- GaSe (C2/m), F on Se's site, site 4i at 0.34 0 0.94, in the growth that favours it most: r2SCAN+rVV10 with HSE06 band edges (remark: further charges may be stable) E_form at the VBM (q = +1) 0.59 eV, E_form at the VBM (q = 0) 1.85 eV, E_form at the VBM (q = -1) 2.94 eV, E_form at the VBM (q = -2) 5.25 eV, E_form at the VBM (q = -3) 7.35 eV
- Sc4TeS2 (Cmcm, orthorhombic): DFT (r2SCAN) formation energy from the elements -1.59 eV per atom
- chalcopyrite copper gallium disulfide (I-42d, tetragonal), (110) surface plane, outermost layer CuGaS2, subsurface CuGaS2, from the bulk band edges: DFT (r2SCAN) valence band maximum below the vacuum level 5.33 eV
- CaPdIn2 (Cmcm), dilute Cu solute: DFT (r2SCAN) (remark: it replaces Pd; with a chemical potential of -1.08 eV for the replaced atom) enthalpy of solution from the pure element 0.15 eV